Simulation summary

1. Fe$_2$Pd (space group I4/mmm, no. 139): RPBE (remark: doubtful: it includes the strain energy of another functional's geometry) ΔH$_f$ 0.0 eV atom⁻¹
2. Ga$_2$InAlSbAs$_3$ (space group P3m1, no. 156), superlattice with 3/3 periodicity: SevenNet-0+D3(BJ) (machine-learned potential) ΔH$_f$ -0.2 eV atom⁻¹
3. GaIn$_2$P$_3$ (space group P3m1, no. 156): PBEsol ΔH$_f$ -0.2 eV atom⁻¹
4. CaIn2 (space group Fd-3m): r2SCAN+rVV10 (remark: doubtful: it includes the strain energy of another functional's geometry) ΔH$_f$ -0.5 eV atom⁻¹
5. Ru4CuNi (space group P-3m1), 1 + 1 superlattice: PBEsol ΔH$_f$ 0.2 eV atom⁻¹
6. Sn$_2$Ge$_2$Se$_2$TeS (space group Pm, no. 6), superlattice with 1/1 periodicity: r2SCAN+rVV10 ΔH$_f$ -0.3 eV atom⁻¹
7. C15 Pd$_2$Sr: vdW-DF2 (remark: doubtful: it includes the strain energy of another functional's geometry) ΔH$_f$ -0.8 eV atom⁻¹
8. GaIn$_2$ScN$_4$ (space group R$\bar{3}$m, no. 166): PBEsol ΔH$_f$ -0.4 eV atom⁻¹
9. TlKTeCl$_6$ (space group R$\bar{3}$m, no. 166), superlattice with 2/2 periodicity: PBE (remark: doubtful: it includes the strain energy of another functional's geometry) ΔH$_f$ -1.0 eV atom⁻¹
10. Y2Ag2MgSn (space group P3m1), 1 + 1 superlattice: PET-MAD-S 1.6 (machine-learned potential) ΔH$_f$ -0.4 eV atom⁻¹
11. ZrHfLaRbO$_6$ (space group Amm2, no. 38), superlattice with 2/2 periodicity: SevenNet-0 (machine-learned potential) ΔH$_f$ -3.2 eV atom⁻¹
12. HfGe (space group P6$_3$/mmc, no. 194): WC (remark: doubtful: it includes the strain energy of another functional's geometry) ΔH$_f$ -0.5 eV atom⁻¹
13. W$_6$MoTa (space group R$\bar{3}$m, no. 166), superlattice with 1/1 periodicity: PET-OMAD-S (machine-learned potential) ΔH$_f$ 0.0 eV atom⁻¹
14. MoVSSeTe$_2$ (space group P3m1, no. 156), superlattice with 2/2 periodicity: r2SCAN+rVV10 (remark: doubtful: it includes the strain energy of another functional's geometry) ΔH$_f$ -0.6 eV atom⁻¹
15. Zr$_2$SrBaO$_6$ (space group Pmma, no. 51), superlattice with 2/2 periodicity: LDA (remark: doubtful: it includes the strain energy of another functional's geometry) ΔH$_f$ -3.7 eV atom⁻¹
16. IrNi (space group Pmmm, no. 47), superlattice with 3/3 periodicity: PET-OMat-S (machine-learned potential) ΔH$_f$ 0.0 eV atom⁻¹